{"formula": "single Mo adatom on Ta(110) with Mn in a quarter of its top layer", "xc": "PBEsol", "remark": "the same calculation in r2SCAN+rVV10 missed its lab check on metal adatoms; the clean slab's structure differs between functionals; the added element's arrangement is assumed", "adsorption energy from the free atom (negative if bound) [eV]": -6.469}
{"formula": "a single O adatom on Rh(111)", "xc": "RPBE", "remark": "not checked against measurements", "adsorption energy from the free atom (negative if bound) [eV]": -4.634}